Simulation summary

DFT (LDA) run on MgHg2S3 (space group Cm, no. 8), Cm order (remark: doubtful: it includes the strain energy of another functional's geometry) finished: heat of formation = -0.68 eV atom⁻¹
DFT (r2SCAN) run on K2WF6 (space group P-62m, no. 189) finished: heat of formation = -2.49 eV atom⁻¹
r²SCAN+rVV10 run on Ta6FeBi2 (space group P-62m, no. 189) finished: heat of formation = 0.31 eV atom⁻¹
rVV10 run on HfCo4Ge6 (space group I-42m, no. 121) (remark: doubtful: it includes the strain energy of another functional's geometry) finished: heat of formation = -0.19 eV atom⁻¹